Calculated properties

HSE gives a (100)-oriented surface of Cs$_2$MgCl$_4$ (I4/mmm, tetragonal) (5.1 Å slab) a valence band maximum below the vacuum level of 6.74 eV.

HSE12 predicts that the (11-20) surface of Mg2SeTe (R3m) (15.3 Å film) has a valence band maximum below the vacuum level of 6.41 eV.

GGA-PBEsol predicts that a (010)-oriented surface of GdTaO$_4$ (P2/c, monoclinic) (5.5 Å slab) has a valence band maximum below the vacuum level of 7.40 eV.

r²SCAN+D3(BJ)-ATM predicts that a (11-20)-oriented surface of In$_3$GaP$_2$Sb$_2$ (R3m, rhombohedral) (10.8 Å slab) has a valence band maximum below the vacuum level of 5.01 eV.

GGA-PBEsol gives the (11-20) surface of CoAs2O6 (P-31m) (7.2 Å film) (remark: not the ground state) a valence band maximum below the vacuum level of 6.13 eV.

GGA-PBEsol predicts that the (001) surface of Ba2Se3 (P-1) (6.5 Å film) has a valence band maximum below the vacuum level of 3.90 eV.

r²SCAN+D3(BJ)-ATM gives a (100)-oriented surface of Fr$_2$TaOCl$_5$ (I4mm, tetragonal) (7.1 Å slab) a valence band maximum below the vacuum level of 6.97 eV.

LDA gives a (010)-oriented surface of CdSnZnO$_3$ (P2$_1$/m, monoclinic) (8.8 Å slab) a valence band maximum below the vacuum level of 5.24 eV.

LDA gives a (11-20)-oriented surface of Ca$_2$Zn$_2$SiGe (P-6m2, hexagonal) (4.2 Å slab) a valence band maximum below the vacuum level of 3.50 eV.

N12-SX gives the (100) surface of K2CaBr4 (C2/m) (12.2 Å film) a valence band maximum below the vacuum level of 6.83 eV.

HLE17 predicts that a sheet of HfSn2PtSe8 (Cm) (1 layer) has a valence band maximum below the vacuum level of 7.21 eV.

rev-vdW-DF2 gives Cr substituting for Mo in a sheet of MoTe2 (1 in 12) a valence band maximum below the vacuum level of 4.96 eV.

r²SCAN+rVV10 gives a (101)-oriented surface of BaBe$_2$N$_2$ (I4/mcm, tetragonal) (7.0 Å slab) a valence band maximum below the vacuum level of 3.35 eV.

r²SCAN predicts that a (010)-oriented surface of Al$_5$P$_4$As (Cm, monoclinic) (5.8 Å slab) has a valence band maximum below the vacuum level of 5.72 eV.

rVV10 predicts that an ultrathin sheet of TiSn$_3$S$_3$Se$_5$ (Pm, monoclinic) (number of layers: 2) (remark: doubtful) has a valence band maximum below the vacuum level of 6.26 eV.

WC gives a (100)-oriented surface of TaVO$_5$ (P4/n, tetragonal) (10.2 Å slab) (remark: doubtful: the cell's symmetry or starting geometry may have kept it from a lower structure) a valence band maximum below the vacuum level of 7.18 eV.

r²SCAN+D3(BJ)-ATM gives an ultrathin sheet of Y$_2$CBr$_2$ (R-3m, rhombohedral) (number of layers: 3) a valence band maximum below the vacuum level of 5.86 eV.

mBEEF predicts that a (010)-oriented surface of KLiBr$_2$ (Cmcm, orthorhombic) (14.5 Å slab) has a valence band maximum below the vacuum level of 7.09 eV.

HISS gives a (101)-oriented surface of U$_2$SbN$_2$ (I4/mmm, tetragonal) (7.3 Å slab) a valence band maximum below the vacuum level of 2.53 eV.

GGA-PBEsol predicts that the (11-20) surface of Tl2MnSnCl6 (R-3) (11.1 Å film) (remark: not the ground state) has a valence band maximum below the vacuum level of 5.27 eV.

HLE16 gives a (11-20)-oriented surface of TlCdSbBr$_6$ (P312, trigonal) (10.7 Å slab) a valence band maximum below the vacuum level of 8.35 eV.

LDA predicts that a (110)-oriented surface of CsNaMgO$_2$ (C2/c, monoclinic) (10.0 Å slab) has a valence band maximum below the vacuum level of 2.70 eV.

HISS gives a (11-20)-oriented surface of InAl$_2$PSb$_2$ (P3m1, trigonal) (10.7 Å slab) (remark: doubtful: this k-mesh is coarse for a metal) a valence band maximum below the vacuum level of 5.37 eV.

r²SCAN predicts that a (110)-oriented surface of CsKAgSb (Ama2, orthorhombic) (12.8 Å slab) has a valence band maximum below the vacuum level of 2.69 eV.